Within revTPSS, Cr3Li2SeO8 in R-3m, no. 166 (remark: doubtful: it includes the strain energy of another functional's geometry) is found to have a formation energy per atom of -1.74 eV per atom.